Within PBEsol, an O substitutional on N (site 3 of 5) in W$_4$CrN$_5$ (#38) (x_O = 10%) (remark: doubtful: differences from other cells or methods may come from unequal k-meshes, smearings or other settings) is found to have a largest local magnetic moment (spin contribution) of 1.647 μB.
Within PBE, PdAuPb$_8$ (#21) is found to have an atomic volume of 29.8 Å^3/atom.
Within r²SCAN, B substituting for Si (site 1 of 3) in GeSi3 (P-6m2) (1 in 24) is found to have a unit-cell parameter a of 3.824 Å, a c lattice constant of 12.71 Å, an average nearest-neighbor distance at the 4-coordinate dopant site of 2.108 Å and a volume change per atom of -2.817 %.
the LiCuS (11$\bar{2}$0) surface (#194) (7.8 Å slab) was studied in r²SCAN+D3(BJ), where its calculated bandgap energy equals 2.55 eV. When LiCuS (phase not stated) is measured, the optical gap is 2.0 eV (indirect transition assumed, sputtered film, optical transmission and reflection).
Within PBE, In$_2$Ga$_2$AlSb$_3$As$_2$ (#8) is found to have an excess enthalpy over a mechanical mixture of Cm In$_2$Ga$_2$AlSb$_5$ and Cm In$_2$Ga$_2$AlAs$_5$ of 15.40 meV per atom.
Within PBEsol, Pt$_3$Ag$_2$Au (#123) is found to have an excess enthalpy over a mechanical mixture of P4/mmm PtAu and P4/mmm PtAg of -22.31 meV per atom.
Within GFN1-xTB (tight binding), B$_3$N$_2$P (#156) is found to have a density of states within about 0.4 eV of the Fermi energy of 0.000 states/eV per atom.
An atomically thin sheet of alpha-germanium selenide (2 monolayers) was studied in rev-vdW-DF2, where its cleaving energy equals 0.50 J/m2.
A neutral S interstitial in HgZnSSe (#156) (36-atom simulation cell) was studied in PBEsol, where its greatest distance moved by any host atom equals 1.106 Å.
B substituting for Si in La2Si3O9 (P63/m) (1 in 6) was studied in MACE-MPA-0 (machine-learned potential), where its energy of substitution equals 2.93 eV.
Within rev-vdW-DF2, SnHfNb$_2$S$_8$ (#156) is found to have a density of states within about 0.4 eV of the Fermi energy of 0.330 states/eV per atom.
An As substitutional on Si in orthorhombic platinum silicide (#62) (1 out of 16) was studied in PET-MAD-S 1.6 (machine-learned potential), where its energy of substitution equals 1.05 eV.
Within r²SCAN+rVV10, a neutral S vacancy (site 1 of 4) in 6R-tantalum disulfide (24-atom simulation cell) is found to have a density of states within about 0.4 eV of the Fermi energy of 0.469 states/eV per atom.
Within PBEsol, Cs$_2$NbSbO$_6$ (#225) is found to have an elastic Debye temperature θ$_D$ of 558.5 K.
the Ga$_2$AlAs$_3$ (100) surface (#44) (6.0 Å slab) was studied in HSE06@PBE, where its ionisation energy equals 5.55 eV.
A neutral Y vacancy (4-fold site) in LaY$_2$LuO$_6$ (#6) (30-atom simulation cell) was studied in HSE06+D3(BJ), where its calculated maximum bandgap in the neighbourhood of the Fermi energy equals 3.446 eV, its calculated E$_{gap}$ (HOMO-LUMO) equals 0.000 eV, its total spin magnetic moment of the cell equals 3 μB and its largest local magnetic moment (spin contribution) equals 0.649 μB.
The (110) surface of zinc-blende CdSe (F-43m) (10.9 Å film) was studied in LDA, where its E$_{vac}$ − E$_{CBM}$ equals 4.48 eV. In the lab, CdSe (P63mc) shows an electron affinity of 4.95 eV (approximate value).
the RbKGeF$_6$ (11$\bar{2}$0) surface (#156) (11.7 Å slab) was studied in PBE, where its mean nearest-neighbor separation equals 2.035 Å, its slab thickness d between the centres of the outermost atoms equals 11.15 Å and its shortest interatomic distance equals 1.790 Å.
Within LDA, a neutral Si vacancy in LaNiSi (I41md) (30-atom cell, from the pure elements) is found to have a formation enthalpy of 2.61 eV.
Within r²SCAN, FeB-type hafnium monosilicide (remark: doubtful: it includes the strain energy of another functional's geometry) is found to have a heat of formation of -0.85 eV atom⁻¹. In the lab, HfSi (Pnma) shows a formation enthalpy of -34 kcal/mol (298 K, listed as formation energy).
A neutral P vacancy (site 3 of 4) in In$_3$Al$_3$P$_4$As$_2$ (#8) (36-atom supercell, referenced to the pure elements) was studied in PBEsol, where its formation enthalpy equals 2.61 eV.
A neutral Li vacancy in RbLi6BiO6 (R-3m) (28-atom cell, from the pure elements) was studied in PBE, where its formation enthalpy equals 4.21 eV.
Within MACE-MPA-0 (machine-learned potential), PaPt$_3$ (#194) is found to have a Voigt–Reuss–Hill shear modulus of 61.25 GPa, a Young's modulus (Voigt–Reuss–Hill average) of 167.8 GPa, a c$_{11}$ of 326.2 GPa, a c$_{12}$ of 198.7 GPa, a c$_{13}$ of 153.1 GPa and a c$_{33}$ of 285.4 GPa.
the Fe$_3$CoNi$_2$ (010) surface (#12) (5.4 Å slab) was studied in PBE, where its density of states within about 0.2 eV of the Fermi energy equals 1.125 states/eV per atom, its spin polarization around the Fermi energy equals -67.36 % and its largest local magnetic moment (spin contribution) equals 2.944 μB.
Within PET-OMat-S (machine-learned potential), a neutral Ni vacancy in nickel trialuminide (#65) (supercell of 48 atoms, under nickel-rich conditions) is found to have a formation enthalpy of 1.44 eV.
Within PBEsol, a N substitutional on C (site 2 of 4) in NbSi$_3$C$_4$ (#156) (1 out of 16) is found to have an energy of substitution of -2.38 eV.
IrCo$_2$Al (#71) was studied in PBEsol, where its heat of formation equals -0.23 eV atom⁻¹.
Within PBE+SOC, the (11-20) surface of Sn2PbSi (R3m) (4.5 Å film) is found to have a workfunction of 4.02 eV.
The (110) surface of AlB2P3 (Cmc21) (10.3 Å film) was studied in MACE-MPA-0 (machine-learned potential), where its specific surface energy equals 0.83 J/m2.
Within PBEsol, a Cu substitutional on Ni in CoNiB$_2$ (#12) (1 out of 6) is found to have a density of states within about 0.4 eV of the Fermi energy of 0.427 states/eV per atom.
Within PET-OMat-S (machine-learned potential), In3AlGa2N6 (C2/m) is found to have a B$_0$ of 179 GPa.
Within PBE, the β-lanthanum (311) surface (10.8 Å slab) is found to have a density of states within about 0.2 eV of the Fermi energy of 1.698 states/eV per atom.